{"formula": "Sc3As2Se", "sg": "Immm, No. 71", "xc": "HSE", "theoretical band gap [eV]": 0.0}
{"formula": "Pb3CdS4", "sg": "Imm2", "case": "(100) surface, 8.1 Å film", "xc": "HSE12+SOC", "theoretical band gap [eV]": 2.3}
{"formula": "Pb3Hg3SeTeS4", "sg": "Cm, No. 8", "xc": "HSE", "theoretical band gap [eV]": 1.3}
{"formula": "Ba2Pd6GeAs", "sg": "R-3m, No. 166", "case": "(11-20) facet, thickness t = 13.3 Å", "xc": "optPBE-vdW", "theoretical band gap [eV]": 0.0}
{"formula": "Pd5Au4Ag2", "sg": "P-1, No. 2", "case": "(100) facet, thickness t = 4.8 Å", "xc": "HSEsol", "theoretical band gap [eV]": 0.0}
{"formula": "NaSnF2Cl", "sg": "P2_1/m, No. 11", "case": "(110) facet, thickness t = 10.0 Å", "xc": "LDA", "theoretical band gap [eV]": 3.7}
{"formula": "InGa4As4Sb", "sg": "Imm2, No. 44", "case": "(100) facet, thickness t = 8.3 Å", "xc": "GGA-PBEsol", "theoretical band gap [eV]": 0.7}
{"formula": "Al2Si2TeSe", "sg": "P2/m, No. 10", "xc": "HSE", "theoretical band gap [eV]": 1.7}
{"formula": "NbRhAl2", "sg": "P4/mmm", "case": "(110) surface, 4.1 Å film", "xc": "HSE", "theoretical band gap [eV]": 0.0}
{"formula": "CsRhSeS", "sg": "R3m, No. 160", "xc": "M05", "theoretical band gap [eV]": 2.7}
{"formula": "FeIrB", "case": "thin film exposing the (100) face, thickness: approx. 8 Å, indexing: ordered cell", "xc": "r²SCAN", "theoretical band gap [eV]": 0.0}
{"formula": "La4N2O3", "sg": "C2/m, No. 12", "case": "(010) facet, thickness t = 5.5 Å", "xc": "HSE", "theoretical band gap [eV]": 1.7}